Calculated properties

Q: What does GGA-PBEsol give for Cu$_2$C$_3$S$_3$ in P$\bar{1}$?
A: The lattice constant a is 3.801 Å, the lattice constant b is 8.243 Å and the lattice constant c is 8.289 Å.

Task: estimate the GGA-PBEsol result for LiNi$_{14}$Au$_5$ in I4/m.
Answer: lattice constant a 8.129 Å and lattice constant c 7.310 Å

Q: What does HSE give for Bi$_2$OS$_2$ in Ibam?
A: The lattice constant a is 6.876 Å, the lattice constant b is 11.38 Å and the lattice constant c is 5.711 Å.

Task: estimate the r²SCAN result for the Ag$_{Mo}$ defect (site 2 of 3) in Nb$_2$W$_2$Mo$_3$C$_7$ in P3m1 (with 16.7% silver).
Answer: lattice constant a 2.970 Å, lattice constant c 19.95 Å and change in volume per atom 1.788 %

Q: What does r²SCAN give for C substituting for N (next to 1 Al and 3 Ga) in Ga3AlN4 in Pmm2 (1 in 16)?
A: The lattice constant a is 3.178 Å, the lattice constant b is 6.347 Å, the lattice constant c is 4.455 Å, the mean distance from the doped site to its 4 nearest neighbours is 1.980 Å and the change in volume per atom is 0.914 %.

Q: What does r²SCAN give for La$_6$As$_2$P$_3$S in P$\bar{1}$?
A: The lattice constant a is 4.302 Å, the lattice constant b is 8.610 Å and the lattice constant c is 9.621 Å.

Task: estimate the r²SCAN result for Sn$_3$GeSi$_{10}$ in Cm.
Answer: lattice constant a 13.35 Å, lattice constant b 4.002 Å and lattice constant c 12.11 Å

Task: estimate the r²SCAN result for the In$_{V}$ defect in rhombohedral vanadium sesquioxide (site fraction 1/16).
Answer: lattice constant a 5.013 Å, lattice constant c 14.02 Å, mean distance from the doped site to its 6 nearest neighbours 2.152 Å and change in volume per atom 1.610 %

Task: estimate the r²SCAN result for Sc$_2$C (discandium carbide) in P$\bar{3}$m1.
Answer: lattice constant a 3.323 Å and lattice constant c 5.662 Å

Q: What does r²SCAN give for the Sn$_{Ga}$ defect (site 2 of 3) in Y$_2$PdAu$_3$Ga$_4$ in C222 (site fraction 1/12)?
A: The lattice constant a is 5.986 Å, the lattice constant b is 5.992 Å, the lattice constant c is 10.88 Å, the mean distance from the doped site to its 4 nearest neighbours is 2.736 Å and the change in volume per atom is 1.496 %.

Task: estimate the r²SCAN result for Nb$_4$BSi in P4/mcc.
Answer: lattice constant a 5.987 Å, lattice constant c 5.018 Å, density 7.579 g/cm³, mean distance to the nearest neighbour 2.461 Å and shortest distance between two atoms 2.452 Å

Task: estimate the r²SCAN+rVV10 result for the Ta$_{Hf}$ defect in HfTe$_3$ (hafnium tritelluride) in P2$_1$/m (site fraction 1/8).
Answer: lattice constant a 5.884 Å, lattice constant b 3.885 Å, lattice constant c 10.18 Å, mean distance from the doped site to its 8 nearest neighbours 2.935 Å and change in volume per atom -0.648 %